Task: estimate the SevenNet-l3i5 (machine-learned potential) result for the (100) face of Nb$_6$NiCu in I4/mmm (6.9 Å thick layer).
Answer: specific surface energy 1.78 J/m2

Q: What does r²SCAN+rVV10 give for the (010) face of Fe$_2$CoNi$_3$ in Cmmm (15.7 Å thick layer)?
A: The specific surface energy is 2.90 J/m2.